Simulation summary

formula & symmetry & functional & remark & energy of mixing from K2HfH6 and K2HfF6 in the P-62m structure [meV/atom] \\
\hline
K2HfH2F4 & Amm2, orthorhombic & DFT-HSE06 & doubtful: it includes the strain energy of another functional's geometry & 10.48 \\